Calculated properties

Compound; Symmetry; Case; Method; Remark; Result
SnClI; Pnma; -; DFT-HSE06; doubtful; hole mass (harmonic mean over directions) 0.610 m_e
C18H22Al2O4Se2; P-1; at 3 GPa; HSE06+D3; -; calculated band gap 4.48 eV
Mo3SnSe2Te6; P3m1; -; rev-vdW-DF2; -; volume 25.5 Å³ per atom
SnZnTi6; P4/mmm; -1% [001] uniaxial strain; DFT-r2SCAN; -; "density of states within about 0.4 eV of the Fermi level 1.221 states/eV per atom; energy relative to the unstrained cell 0.613 meV/atom; uniaxial stress, positive in tension -0.860 GPa"
Ga3PdNi2Mg3; P-6; -1% [11-20] uniaxial strain; DFT-r2SCAN; -; mean transverse strain 0.383 %
Zn4Fe5Si; P4/mmm; -; DFT-PBEsol; -; "density of states within about 0.2 eV of the Fermi level 0.778 states/eV per atom; spin polarisation near the Fermi level -62.54 %; largest spin moment on one atom 2.364 μB"
Cu6PtNb2Ti; P4mm; -; PET-OMat-S (machine-learned potential); -; bulk modulus 147 GPa
CoCaNaH6; F-43m; -; DFT-PBEsol; -; "Poisson's ratio (Hill average) 0.214; longitudinal speed of sound in a polycrystal 5.954 km/s; transverse speed of sound in a polycrystal 3.590 km/s; elastic Debye temperature 564.7 K"
La2Te2S; R-3m; +3% (0001) biaxial strain; rev-vdW-DF2; -; calculated smallest direct gap 1.186 eV
Pb7Nb10; P-31m; -; r²SCAN+SOC; -; volume 21.1 Å³ per atom
La2Ir3GeSi4; P-4m2; at 1.5 GPa; PET-OMat-S (machine-learned potential); -; volume 18.1 Å³ per atom
ZrTaTi2V2Ru2; P-4m2; -; DFT-r2SCAN; -; net moment 0.00 μB per atom
NiTiY; Pnma; -; DFT-PBEsol; -; bulk modulus 94 GPa
Bi2FeCoO8; Cmmm; -; DFT-r2SCAN; -; volume 11.6 Å³ per atom
Sc2In3Ga2N7; I4mm; -; DFT-r2SCAN; -; "lattice constant a 3.201 Å; lattice constant c 31.49 Å; density 6.916 g/cm³; mean distance to the nearest neighbour 2.188 Å"
Zn2Hg2CdS5; R3m; P = 2 GPa; DFT-HSE06; -; "lattice constant a 3.984 Å; lattice constant c 49.58 Å; density 5.883 g/cm³; mean distance to the nearest neighbour 2.420 Å; shortest distance from Hg to its first shell of neighbours 2.499 Å; longest distance from Hg to its first shell of neighbours 2.517 Å"